tetragonal Pd9Fe7 [I4/mmm] | HSE06 (remark: not the ground state) | near-Fermi-level density of states (DOS, window half-width ≈ 0.4 eV) 0.201 states/eV per atom | spin polarization around the Fermi energy 12.22 % | max. atomic spin moment ms 3.647 Bohr magnetons
monoclinic SnCdCu4S6 [P2/m] | PBEsol | near-Fermi-level density of states (DOS, window half-width ≈ 0.4 eV) 0.437 states/eV per atom | GH 35.16 GPa | Young's modulus (Voigt–Reuss–Hill average) 93.42 GPa | isotropic Poisson ratio (VRH) 0.329 | longitudinal wave velocity of the polycrystalline aggregate 4.931 km s⁻¹ | isotropic aggregate VS 2.491 km s⁻¹
tetragonal RuTiBa2O6 [P4/mmm], P4/mmm order with 67% unlike pairs | PBEsol | near-Fermi-level density of states (DOS, window half-width ≈ 0.4 eV) 0.387 states/eV per atom
orthorhombic Ni7FeB4 [Cmm2], +4.5% shear strain between [001] and [010] | HSE12 | near-Fermi-level density of states (DOS, window half-width ≈ 0.4 eV) 0.202 states/eV per atom | spin polarization around the Fermi energy -11.94 % | max. atomic spin moment ms 3.132 Bohr magnetons
monoclinic Pt2SnHfTe8 [C2/m] | MS1 | near-Fermi-level density of states (DOS, window half-width ≈ 0.4 eV) 0.326 states/eV per atom
trigonal V2NbS2Se4 [P3m1], spins alternating (11-20) planes | HLE17 (remark: doubtful: the average over energy may be far from the value at the Fermi level itself, and can even change the other way) | near-Fermi-level density of states (DOS, window half-width ≈ 0.4 eV) 0.640 states/eV per atom
TiVS2 [P-3m1] | SCAN | near-Fermi-level density of states (DOS, window half-width ≈ 0.4 eV) 0.699 states/eV per atom
orthorhombic CuNi3 [Pmmn] | LDA | near-Fermi-level density of states (DOS, window half-width ≈ 0.4 eV) 1.536 states/eV per atom | spin polarization around the Fermi energy -48.96 % | max. atomic spin moment ms 0.475 Bohr magnetons